Crystal, Space group, System, Functional, Electron effective mass m* [mₑ]
Ag2YGaGeO6, "C2, monoclinic", 3 GPa, HSE06, 0.46